Computed values

| compound | symmetry | system | method | remark | result |
|---|---|---|---|---|---|
| wurtz-stannite Ag<sub>2</sub>CdSiS<sub>4</sub> | - | +3.6% shear, axes [010] and [100] | PBEsol | without LO-TO splitting | highest optical phonon frequency at Γ 512 1/cm |
| Fr2CuAgS4 | Amm2 | - | r2SCAN | - | V/N 38.4 Å³/atom |